Simulation summary

orthorhombic aluminum tetraoxycarbide (space group No. 36), Nb substituting for Al (site 3 of 3), 4.17% Nb substitution | PBEsol+DMFT | largest lasting moment of a d shell in the paramagnet 1.769 μB | largest instantaneous moment of a d shell 2.134 μB
hexagonal GaMn<sub>3</sub> (space group No. 194), (10-10) surface plane, d<sub>slab</sub> = 8.8 Å | PBEsol+DMFT (remark: not the ground state) | largest lasting moment of a d shell in the paramagnet 2.628 μB | largest instantaneous moment of a d shell 3.086 μB
monoclinic MoS<sub>2</sub>Se<sub>2</sub>Ti (space group No. 6), I substituting for S (site 3 of 4), 25% I substitution | PBEsol+DMFT | largest lasting moment of a d shell in the paramagnet 0.354 μB | largest instantaneous moment of a d shell 1.812 μB
tetragonal AuCo<sub>2</sub>S<sub>4</sub> (space group No. 141), neutral Au vacancy, supercell size: 28 atoms | PBEsol+DMFT | largest lasting moment of a d shell in the paramagnet 0.093 μB | largest instantaneous moment of a d shell 1.336 μB
orthorhombic CuFePt (space group No. 44) | PBEsol+DMFT | largest lasting moment of a d shell in the paramagnet 2.582 μB | largest instantaneous moment of a d shell 2.791 μB
tetragonal GeLa<sub>2</sub>Ni<sub>4</sub>P<sub>3</sub> (space group No. 99), neutral La vacancy (next to 4 Ge, 4 La, 8 Ni and 6 P), supercell size: 30 atoms | PBEsol+DMFT | largest lasting moment of a d shell in the paramagnet 0.056 μB | largest instantaneous moment of a d shell 0.998 μB
hexagonal Fe<sub>3</sub>GePb<sub>2</sub> (space group No. 187) | PBEsol+DMFT | largest lasting moment of a d shell in the paramagnet 1.422 μB | largest instantaneous moment of a d shell 2.124 μB | mass enhancement of the quasiparticles 3.489
monoclinic BaMnS<sub>4</sub>Y (space group No. 11), neutral Mn antisite on the Y site, supercell size: 28 atoms | PBEsol+DMFT | largest lasting moment of a d shell in the paramagnet 4.368 μB | largest instantaneous moment of a d shell 4.431 μB
tetragonal Ti₂CrIr (space group P4/mmm) | PBEsol+DMFT | largest lasting moment of a d shell in the paramagnet 0.564 μB | largest instantaneous moment of a d shell 2.059 μB
Ta4Ru (space group I4/m), (110) surface, 5.1 Å film | PBEsol+DMFT | largest lasting moment of a d shell in the paramagnet 0.172 μB | largest instantaneous moment of a d shell 1.515 μB | mass enhancement of the quasiparticles 1.050
monoclinic MnS<sub>4</sub>Sc<sub>2</sub> (space group No. 12), Au substituting for Mn, on 1 of 4 sublattice sites | PBEsol+DMFT | largest lasting moment of a d shell in the paramagnet 4.711 μB | largest instantaneous moment of a d shell 4.742 μB
trigonal C<sub>3</sub>Ta<sub>5</sub>V (space group No. 156), neutral Ta vacancy (site 1 of 5), supercell size: 36 atoms | PBEsol+DMFT | largest lasting moment of a d shell in the paramagnet 0.157 μB | largest instantaneous moment of a d shell 1.784 μB
half-Heusler BiNiZr | PBEsol+DMFT | largest lasting moment of a d shell in the paramagnet 0.020 μB | largest instantaneous moment of a d shell 0.966 μB | mass enhancement of the quasiparticles 1.062
monoclinic BiFeO<sub>6</sub>Pb<sub>2</sub> (space group No. 12), (010) surface plane, d<sub>slab</sub> = 8.5 Å | PBEsol+DMFT (remark: not the ground state) | largest lasting moment of a d shell in the paramagnet 4.645 μB | largest instantaneous moment of a d shell 4.682 μB
LiFeO3 (space group Pnna), (100) surface, 4.8 Å film | PBEsol+DMFT (remark: not the ground state) | largest lasting moment of a d shell in the paramagnet 2.699 μB | largest instantaneous moment of a d shell 2.996 μB
O1-nickel dioxide, Ti substituting for Ni, on 1 of 9 sublattice sites | PBEsol+DMFT | largest lasting moment of a d shell in the paramagnet 0.044 μB | largest instantaneous moment of a d shell 1.197 μB
Hf2VN3 (space group P-3m1) | PBEsol+DMFT | largest lasting moment of a d shell in the paramagnet 1.745 μB | largest instantaneous moment of a d shell 2.315 μB
orthorhombic Ir<sub>2</sub>Si (space group No. 62), Ni substituting for Si, on 1 of 8 sublattice sites | PBEsol+DMFT | largest lasting moment of a d shell in the paramagnet 0.216 μB | largest instantaneous moment of a d shell 1.067 μB
FeAl (space group Pm-3m), Zn substituting for Fe, 1 in 16 | PBEsol+DMFT | largest lasting moment of a d shell in the paramagnet 0.896 μB | largest instantaneous moment of a d shell 1.816 μB
antiperovskite Co3SnC (space group Pm-3m), Si substituting for C, 1 in 7 | PBEsol+DMFT | largest lasting moment of a d shell in the paramagnet 0.317 μB | largest instantaneous moment of a d shell 1.439 μB
cubic CoGaHfNi (space group No. 216), Hg substituting for Ga, on 1 of 8 sublattice sites | PBEsol+DMFT | largest lasting moment of a d shell in the paramagnet 0.522 μB | largest instantaneous moment of a d shell 1.468 μB
Co<sub>3</sub>Pd, film, in (0001) orientation,, about 8 Å thick, with tungsten in place of the outermost palladium | PBEsol+DMFT | largest lasting moment of a d shell in the paramagnet 0.769 μB | largest instantaneous moment of a d shell 1.617 μB | mass enhancement of the quasiparticles 2.220
γ′-Co<sub>3</sub>Ti, Ge substituting for Co, on 1 of 24 sublattice sites | PBEsol+DMFT | largest lasting moment of a d shell in the paramagnet 0.380 μB | largest instantaneous moment of a d shell 1.615 μB
hexagonal Co<sub>12</sub>Hf<sub>2</sub>Si<sub>7</sub> (space group No. 174), neutral Hf vacancy (18-fold site), supercell size: 42 atoms | PBEsol+DMFT | largest lasting moment of a d shell in the paramagnet 0.295 μB | largest instantaneous moment of a d shell 1.478 μB